Computed values

Within r2SCAN meta-GGA, PtAuAl4 (space group P4/mmm) is found to have a volume of 18 Å³/atom.